Calculated properties

decomposition of adsorbed SiHI to adsorbed SiI and adsorbed H on the silicon-terminated (10-11) face of hexagonal MoSi2 by harmonic transition-state theory on RPBE//rev-vdW-DF2 (remark: no saddle was found on the path) => log10 of the backward rate constant in site⁻¹ s⁻¹ at 300 °C and unit coverages 7.8
amorphous HfO2 with 6.7 F per nm², etch step HF(g) → F (on 1 Hf) + H (on 1 O) (HF splitting its H-F bond, starting over Hf and O), 1.19 nm² cell by HSE06-D3(BJ)//r2SCAN+rVV10 (remark: not checked against measurements; one patch of a glass that a learned potential made; the surface is metastable, as it has a lower form) => adsorption energy before reaction (negative if bound) -0.51 eV, energy change from the separated reactants to the product -1.13 eV, energy of the lowest-lying product found for the same dissociation relative to the separated reactants (connectivity may differ from that written) -1.16 eV
reaction CH3C(CH2)CHC(CH3)CH2O* → dmpd* + O* on Ru(0001), dmpd: 2,4-dimethylpentadienyl by optB88-vdW//rev-vdW-DF2 (remark: not checked against measurements) => surface reaction energy ΔE, each adsorbate in its own cell -1.04 eV
InGaZnO4 (amorphous, low density, 4.75 g/cm³), In atom (with a share of the trapped electrons; neighbours O at 2.15, 2.27 and 2.28 Å; nearest metal In at 3.06 Å; 2.64 Å from the defect) at interstitial H (charge -1; as a hydroxyl; nearest metals Ga at 2.3 Å, Zn at 2.4 Å, In at 2.6 Å, Zn at 2.9 Å and In at 3.0 Å) by r2SCAN ΔSCF (remark: not checked against measurements; a learned potential made the glass; metals trap two of the electrons, and in HSE06 such forms are almost never as stable as charge +1; without the cell's charged background, about 0.2 eV higher per unit of positive charge) => In 3d core-level binding energy shift relative to the In average in the defect-free film -0.61 eV
fluorinated monoclinic ZrO2(-111), with 18.0 F per nm², etch step *ZrF5 + HF(g) → *ZrF5-F + H (on 1 O) (HF splitting its H-F bond), in-plane cell area of 1.33 nm² by r2SCAN+rVV10 (remark: the surface is metastable, as it has a lower form) => highest occupied orbital energy of the initial slab on the absolute vacuum scale -9.63 eV, slab LUMO energy vs. vacuum before the reaction step -4.92 eV, change Δp in the outward component of the cell's electric dipole moment from the starting surface to the activated complex -0.15 e Å
an O vacancy near the interface of amorphous HfO2 on monolayer WSe2, 3.5 Å into the amorphous HfO2 from interface 2, at a site bonded to 4 Hf by HISS (remark: one site in one model; one charge is only metastable; not converged with the cell's size; a lower structure may be missing; the same calculation in HSE06 missed its lab check) => E_t − E_V (+2/+1, ML WSe2) 2.56 eV
Cu(Zn) Σ11 (113)/[1-10] symmetric tilt grain boundary, fcc Cu host with Zn at the boundary, area per solute atom of 0.85 nm² by PBEsol (remark: only its sign in r2SCAN was checked against measurements) => ΔW_sep per solute atom (Rice-Wang), solute at the most stable site of either fracture surface, negative for embrittlement -0.25 eV
hydrogenated amorphous silicon carbide (SiC:H) with 42% H (modelled as Si40C44H60), one H2 molecule, at one cell's bottleneck, in a ring of 12 Si and 12 C atoms, centred 1.54 Å from the nearest atom of the undisturbed glass, closest contact H to H 1.50 Å by r2SCAN on r2SCAN+rVV10 geometries (remark: not checked against measurements; the glass is a bond-switching model) => activation energy of permeability (peak of the lowest-barrier path across the glass, gas-phase reference) 0.93 eV, E_TS − E_min for diffusion (TS: highest point of the easiest path through the glass, min: lowest-energy site) 0.85 eV